DFT results

P-6m2 MoC(10-10) on Pnma PtSi(011), fit 2; r2SCAN+rVV10; work of separation 2.61 J m⁻²; shortest nearest-neighbor distance across the interface 1.85 Å; work function of MoC minus that of PtSi 0.587 eV
P-6m2 WC(10-10) on I-4 Cu2ZnSnSe4(100); r2SCAN+rVV10 (remark: this method failed a lab check: work of separation); work of separation 1.45 J m⁻²
InSiTe3 (0001) with a Bi (0001) overlayer; r2SCAN+rVV10 (remark: this method failed a lab check: work of separation); work of separation 0.285 J m⁻²
Pnnm OsAs2(010) on F-43m GaAs(110); r2SCAN+rVV10; work of separation 1.62 J m⁻²; shortest nearest-neighbor distance across the interface 2.48 Å; interfacial dipole energy 0.0129 eV
InGaAs2 (100) [zincblende (110)] with a ScTaO4 (110) overlayer; r2SCAN+rVV10; work of separation 0.450 J m⁻²; shortest nearest-neighbor distance across the interface 2.27 Å; interfacial dipole energy -0.211 eV
Pt (001) in contact with La-ended La2SiO5 (010); r2SCAN+rVV10 (remark: this method failed a lab check: a work of adhesion's change between two substrates); work of separation 1.22 J m⁻²; work of adhesion (capped at twice the metal surface energy) 1.22 J m⁻²; contact angle θ 121 °
Pb2ZrTiO6 (110) [perovskite (100)] with a body-centered cubic W (110) overlayer; r2SCAN+rVV10 (remark: this method failed a lab check: work of separation); work of separation 2.19 J m⁻²
Gd2BiO2 (001) with a Cu3Au (111) overlayer, lattice match 3; r2SCAN+rVV10; work of separation 2.77 J m⁻²; shortest nearest-neighbor distance across the interface 2.79 Å; work function of Cu3Au minus that of Gd2BiO2 0.865 eV
Ba2ZrS4 (001) with a hexagonal MoTe2 (0001) overlayer; r2SCAN+rVV10; work of separation 0.346 J m⁻²; shortest nearest-neighbor distance across the interface 3.49 Å; interfacial dipole energy 0.287 eV
Cmcm YSi(001) on Pm-3m HoMg(100); r2SCAN+rVV10; work of separation 1.92 J m⁻²; shortest nearest-neighbor distance across the interface 2.81 Å; work function of YSi minus that of HoMg 0.190 eV
Sb2Te2Se (0001) with a hexagonal CdS (0001)A overlayer; r2SCAN+rVV10; work of separation 0.367 J m⁻²; shortest nearest-neighbor distance across the interface 3.18 Å; interfacial dipole energy 0.599 eV
Pm-3m LaAlO3(110) on Pnnm PtO2(010), fit 2; r2SCAN+rVV10; work of separation 2.94 J m⁻²; shortest nearest-neighbor distance across the interface 1.89 Å; interfacial dipole energy -2.47 eV
TiC (100) with a CaAg (111) overlayer; r2SCAN+rVV10; work of separation 1.71 J m⁻²; shortest nearest-neighbor distance across the interface 2.26 Å; work function of CaAg minus that of TiC -1.49 eV
cubic ZnS (110) with a PtIn2 (110) overlayer; r2SCAN+rVV10 (remark: this method failed a lab check: work of separation); work of separation 0.716 J m⁻²
Fm-3m SrSe(100) on P42/mnm FeF2(001); r2SCAN+rVV10; work of separation 1.58 J m⁻²; shortest nearest-neighbor distance across the interface 2.40 Å; interfacial dipole energy -0.669 eV
CuInSe2 (101) with an AlO2H (100) overlayer; r2SCAN+rVV10; work of separation 0.249 J m⁻²; shortest nearest-neighbor distance across the interface 2.33 Å; interfacial dipole energy -0.655 eV
AlP (110) with a Bi2In4S9 (100) overlayer; r2SCAN+rVV10; work of separation 0.762 J m⁻²; shortest nearest-neighbor distance across the interface 2.26 Å; interfacial dipole energy -0.515 eV
TiC (100) with an Ir3Si4 (100) overlayer; r2SCAN+rVV10; work of separation 3.03 J m⁻²; shortest nearest-neighbor distance across the interface 1.78 Å; work function of Ir3Si4 minus that of TiC -0.179 eV
CsF (100) with a PbBrF (001) overlayer; r2SCAN+rVV10; work of separation 0.175 J m⁻²; shortest nearest-neighbor distance across the interface 3.99 Å; interfacial dipole energy 0.467 eV
SrCO3 (001) with a Ba3Nb2O8 (0001) overlayer; r2SCAN+rVV10; work of separation 1.08 J m⁻²; shortest nearest-neighbor distance across the interface 2.41 Å; interfacial dipole energy -0.380 eV
V (100) with a Ca (100) overlayer; r2SCAN+rVV10; work of separation 1.47 J m⁻²; shortest nearest-neighbor distance across the interface 2.83 Å; work function of Ca minus that of V -1.01 eV
P63/mmc TiSe(10-10) on P21/c ZrO2(11-1); r2SCAN+rVV10 (remark: this method failed a lab check: work of separation); work of separation 1.11 J m⁻²
Cu (111) with a TiB (101) overlayer, lattice match 2; r2SCAN+rVV10; work of separation 3.61 J m⁻²; shortest nearest-neighbor distance across the interface 2.07 Å; work function of TiB minus that of Cu -1.61 eV
IrP3 (110) with a ScGe (010) overlayer; r2SCAN+rVV10 (remark: this method failed a lab check: work of separation); work of separation 2.34 J m⁻²
Pm-3m YPd3(100) on Fm-3m Cu(100), fit 3; r2SCAN+rVV10; work of separation 3.28 J m⁻²; shortest nearest-neighbor distance across the interface 2.39 Å; work function of YPd3 minus that of Cu 0.205 eV
BaSnO3 (100) with a MgS (100) overlayer; r2SCAN+rVV10; work of separation 0.991 J m⁻²; shortest nearest-neighbor distance across the interface 2.06 Å; interfacial dipole energy -0.0957 eV
V8N (110) with a Sn (100) overlayer, lattice match 2; r2SCAN+rVV10; work of separation 3.24 J m⁻²; shortest nearest-neighbor distance across the interface 2.78 Å; work function of Sn minus that of V8N 0.0772 eV
Sr3P2O8 (0001) with a Lu2Si2O7 (110) overlayer; r2SCAN+rVV10; work of separation 0.980 J m⁻²; shortest nearest-neighbor distance across the interface 2.33 Å; interfacial dipole energy 3.96 eV
Cu (110) with an YGe (001) overlayer, lattice match 4; r2SCAN+rVV10; work of separation 2.44 J m⁻²; shortest nearest-neighbor distance across the interface 2.29 Å; work function of YGe minus that of Cu -1.21 eV
R-3m PtTe(0001) on Pnma NiSi(001); r2SCAN+rVV10; work of separation 1.14 J m⁻²; shortest nearest-neighbor distance across the interface 2.57 Å; work function of PtTe minus that of NiSi 0.124 eV
2L-Bi2Se2S; r2SCAN+rVV10 (remark: this method failed a lab check: work of separation); work of separation 0.287 J m⁻²
CuS2 (100) with a Cu (100) overlayer; r2SCAN+rVV10; work of separation 1.76 J m⁻²; shortest nearest-neighbor distance across the interface 2.22 Å; work function of Cu minus that of CuS2 -0.678 eV